[r2SCAN meta-GGA] BGaO4Sn (space group Pnma): hole mass in the heaviest direction = 2.82 mₑ, holes' distance to the next band at their edge = 0.45 eV, electrons' least distance to the next band, among the states near their edge = 0.00 eV, holes' least distance to the next band, among the states near their edge = 0.23 eV, distance from the electrons' edge to the other spin's = 0.00 eV, distance from the holes' edge to the other spin's = 0.00 eV
[r2SCAN meta-GGA] LiCrSe2 (lithium chromium selenide) (space group P-3m1): hole mass in the heaviest direction = 4.10 mₑ, holes' distance to the next band at their edge = 0.07 eV, electrons' least distance to the next band, among the states near their edge = 0.13 eV, holes' least distance to the next band, among the states near their edge = 0.00 eV
[a calculation of effective masses (r²SCAN on HSE06's structure, without spin-orbit coupling)] TlPb2Ta3O10 (thallium lead tantalum oxide) (space group P4/mmm): hole mass in the heaviest direction = 6.01 mₑ, holes' distance to the next band at their edge = 0.20 eV, electrons' least distance to the next band, among the states near their edge = 0.14 eV, holes' least distance to the next band, among the states near their edge = 0.13 eV
[r²SCAN+rVV10] BiAlS3 (space group Ama2): hole mass in the heaviest direction = 3.02 mₑ, holes' distance to the next band at their edge = 0.41 eV, electrons' least distance to the next band, among the states near their edge = 0.50 eV, holes' least distance to the next band, among the states near their edge = 0.25 eV, distance from the electrons' edge to the other spin's = 0.00 eV, distance from the holes' edge to the other spin's = 0.00 eV
[r2SCAN meta-GGA] TlFeSe2 (space group I-4m2) (remark: or more): hole mass in the heaviest direction = 50 mₑ
[r2SCAN meta-GGA] GST124 (GeSb2Te4) (space group R3m): hole mass in the heaviest direction = 0.89 mₑ, density-of-states mass of the holes = 0.30 mₑ, holes' distance to the next band at their edge = 1.30 eV, holes' least distance to the next band, among the states near their edge = 0.60 eV, complexity factor of the electrons = 21.2
[r²SCAN+rVV10] TiSn2O4 (space group P42/mbc): hole mass in the heaviest direction = 1.58 mₑ, holes' distance to the next band at their edge = 0.28 eV, electrons' least distance to the next band, among the states near their edge = 0.03 eV, holes' least distance to the next band, among the states near their edge = 0.00 eV, distance from the electrons' edge to the other spin's = 0.00 eV, distance from the holes' edge to the other spin's = 0.00 eV
[r²SCAN+rVV10] Cs2AgGaCl6 (cesium silver gallium chloride) (space group Fm-3m): hole mass in the heaviest direction = 0.88 mₑ, holes' distance to the next band at their edge = 0.00 eV, electrons' least distance to the next band, among the states near their edge = 4.38 eV, holes' least distance to the next band, among the states near their edge = 0.00 eV, greatest mass of either carrier in any direction = 0.88 mₑ, greater of the two carriers' density-of-states masses = 5.41 mₑ
[r²SCAN+rVV10] cubic double perovskite cesium silver antimony iodide: hole mass in the heaviest direction = 0.32 mₑ, holes' distance to the next band at their edge = 0.90 eV, electrons' least distance to the next band, among the states near their edge = 2.36 eV, holes' least distance to the next band, among the states near their edge = 0.80 eV, greatest mass of either carrier in any direction = 0.32 mₑ, greater of the two carriers' density-of-states masses = 0.91 mₑ
[r²SCAN+rVV10] ordered InSe0.5S0.5 (space group Pmma): hole mass in the heaviest direction = 0.81 mₑ, holes' distance to the next band at their edge = 0.27 eV, electrons' least distance to the next band, among the states near their edge = 0.66 eV, holes' least distance to the next band, among the states near their edge = 0.04 eV, mean mass of the heavier carrier = 0.33 mₑ, contrast between the electrons' and the holes' directions = 23.7
[a calculation of effective masses (r²SCAN on HSE06+D3's structure, without spin-orbit coupling)] Si4CH3Br (space group P3): hole mass in the heaviest direction = 13.62 mₑ, holes' distance to the next band at their edge = 0.00 eV, electrons' least distance to the next band, among the states near their edge = 0.69 eV, holes' least distance to the next band, among the states near their edge = 0.00 eV
[r2SCAN meta-GGA] Ca2CuZn2P3 (calcium copper zinc phosphide) (space group P63/mmc): hole mass in the heaviest direction = 2.55 mₑ, holes' distance to the next band at their edge = 0.00 eV, electrons' least distance to the next band, among the states near their edge = 0.00 eV, holes' least distance to the next band, among the states near their edge = 0.00 eV, mean mass of the heavier carrier = 0.54 mₑ